LaF3(0001), ligand transfer F* + BF2Cl → Cl* + BF3, which hands Cl to a top La atom (originally bonded to 9 F), 1.33 nm² cell by r²SCAN+rVV10 => Cl-La separation at the saddle point (bond formed in the reaction) 3.10 Å, B-F separation at the saddle point (bond formed in the reaction) 1.33 Å, interatomic B-Cl distance in the activated complex (bond cleaved by the reaction) 2.29 Å, lower bound on the imaginary frequency of the transition state 26 1/cm